Computed values

[HSE06 on r2SCAN geometries] amorphous In-Ga-O with In:Ga = 1:2, O atom (bonded to 1 In and 2 Ga; to 1 In and 3 Ga without the defect; 2.09 Å from the defect) at an O vacancy (charge +2; the missing O was bonded to 1 In and 2 Ga; nearest metals Ga at 2.1 Å, In at 2.1 Å, Ga at 2.2 Å, Ga at 2.6 Å and Ga at 3.4 Å) (remark: such values missed their lab check; a learned potential made the glass): nuclear quadrupole coupling constant C_Q of ¹⁷O = 5.87 MHz